When WAgPtNi (I-4m2) (on the lattice of WRhPtNi) is calculated with LDA, the electronic density of states near the Fermi level (within about 0.2 eV) is 0.870 states/eV per atom, the average vF is 2.535 10⁵ m/s and the maximum local spin moment is 0.000 Bohr magnetons.
We ran vdW-DF3-opt2 on CaPt2Sn (P4/mmm) and found that its electronic density of states near the Fermi level (within about 0.2 eV) is 0.451 states/eV per atom and its average vF is 6.829 10⁵ m/s.
When Sc2HfNbO (P4/mmm) is calculated with LAK, the electronic density of states near the Fermi level (within about 0.2 eV) is 0.756 states/eV per atom.
We ran TPSS on CoAsS (Pmn21) (+3.6% shear strain between [010] and [001]) and found that its electronic density of states near the Fermi level (within about 0.2 eV) is 0.071 states/eV per atom.
When MgZr3 (I4/mmm) (+0.75% biaxial strain in the (001) plane) is calculated with r²SCAN (remark: doubtful: the average over energy may be far from the value at the Fermi level itself, and can even change the other way), the electronic density of states near the Fermi level (within about 0.2 eV) is 0.784 states/eV per atom.
We ran r²SCAN on Ti2MoSi6 (C222, No. 21) (with the lattice vectors of W2MoSi6) and found that its electronic density of states near the Fermi level (within about 0.2 eV) is 0.285 states/eV per atom.
When Ti2Pd (P4/nmm) is calculated with MS-B86bl, the electronic density of states near the Fermi level (within about 0.2 eV) is 1.291 states/eV per atom.
When ordered Ta0.5Nb0.5As0.5P0.5 (Pmm2, No. 25) is calculated with HSE06, the electronic density of states near the Fermi level (within about 0.2 eV) is 0.081 states/eV per atom, the Hill shear modulus is 115.8 GPa, the Hill-averaged Young's modulus is 291.5 GPa, the Poisson's ratio (Voigt–Reuss–Hill average) is 0.259, the polycrystalline P-wave velocity is 6.088 km/s and the transverse wave speed cT in a polycrystalline solid is 3.472 km/s.
We ran HSE06 on LaRh2B2P (I4/mmm, No. 139) and found that its electronic density of states near the Fermi level (within about 0.2 eV) is 0.057 states/eV per atom, its Hill shear modulus is 43.54 GPa, its Hill-averaged Young's modulus is 119.3 GPa, its elastic modulus C11 is 298.8 GPa, its elastic modulus C12 is 154.9 GPa and its elastic modulus C13 is 80.72 GPa.
We ran r2SCAN+rVV10 on HfNiC (P-62m, No. 189) (remark: doubtful: the average over energy may be far from the value at the Fermi level itself, and can even change the other way) and found that its electronic density of states near the Fermi level (within about 0.2 eV) is 0.252 states/eV per atom.
When ZrAgAl (I4mm, No. 107) is calculated with PBEsol, the electronic density of states near the Fermi level (within about 0.2 eV) is 0.492 states/eV per atom, the average vF is 4.367 10⁵ m/s, the Hill shear modulus is 55.28 GPa, the Hill-averaged Young's modulus is 143.1 GPa, the elastic modulus C11 is 164.4 GPa and the elastic modulus C12 is 88.93 GPa.
When Ti3Co2Ga (P4/mmm, No. 123) is calculated with PBEsol, the electronic density of states near the Fermi level (within about 0.2 eV) is 1.034 states/eV per atom, the Hill shear modulus is 51.30 GPa, the Hill-averaged Young's modulus is 139.1 GPa, the elastic modulus C11 is 207.8 GPa, the elastic modulus C12 is 149.5 GPa and the elastic modulus C13 is 123.4 GPa.
When LaFeCoP2 (I-4m2) is calculated with HSE06, the electronic density of states near the Fermi level (within about 0.2 eV) is 0.282 states/eV per atom, the Hill shear modulus is 98.55 GPa, the Hill-averaged Young's modulus is 240.1 GPa, the elastic modulus C11 is 326.4 GPa, the elastic modulus C12 is 69.67 GPa and the elastic modulus C13 is 91.58 GPa.
When KSrZr2O6 (P4/mmm) is calculated with OFR2, the electronic density of states near the Fermi level (within about 0.2 eV) is 0.560 states/eV per atom.
We ran LDA+SOC on InRh2Si (P4/mmm, No. 123) (with the lattice vectors of MgRh2Si) and found that its electronic density of states near the Fermi level (within about 0.2 eV) is 0.467 states/eV per atom and its average vF is 4.284 10⁵ m/s.
We ran sX-LDA on gamma-molybdenum monocarbide (P-6m2, No. 187) (+3% (10-10) biaxial strain, out-of-plane dimension fixed) and found that its electronic density of states near the Fermi level (within about 0.2 eV) is 0.187 states/eV per atom and its average vF is 5.874 10⁵ m/s.
When Ti2Si (P-62m, No. 189) is calculated with MS1, the electronic density of states near the Fermi level (within about 0.2 eV) is 0.563 states/eV per atom.
We ran LDA on Zr2Cu4ZnAl (P-3m1) and found that its electronic density of states near the Fermi level (within about 0.2 eV) is 0.428 states/eV per atom.
We ran MS-PBEl on Sc2SnN (R-3m, No. 166) and found that its electronic density of states near the Fermi level (within about 0.2 eV) is 0.290 states/eV per atom and its average vF is 5.880 10⁵ m/s.
When dimanganese phosphide (Mn2P) (P4/nmm, No. 129) is calculated with PBEsol (remark: not the ground state), the electronic density of states near the Fermi level (within about 0.2 eV) is 0.952 states/eV per atom, the near-EF spin polarization is 18.09 %, the Hill shear modulus is 85.02 GPa, the Hill-averaged Young's modulus is 220.1 GPa, the elastic modulus C11 is 245.5 GPa and the elastic modulus C12 is 187.6 GPa.
We ran HSEsol+SOC on Mg6Al2N (Fm-3m, No. 225) and found that its electronic density of states near the Fermi level (within about 0.2 eV) is 0.381 states/eV per atom.
When BaAu2Ga2 (I4/mmm, No. 139) is calculated with HSE06, the electronic density of states near the Fermi level (within about 0.2 eV) is 0.467 states/eV per atom.
We ran r²SCAN on purple plague (AuAl2) (Fm-3m) (-1% biaxial strain in the (111) plane) and found that its electronic density of states near the Fermi level (within about 0.2 eV) is 0.291 states/eV per atom, its average vF is 11.12 10⁵ m/s, its strain energy is 2.142 meV per atom and its mean in-plane stress (negative in compression) is -1.916 GPa.
When ScTiW4 (F-43m, No. 216) (with the lattice vectors of ScTiFe4) is calculated with AM05, the electronic density of states near the Fermi level (within about 0.2 eV) is 0.516 states/eV per atom.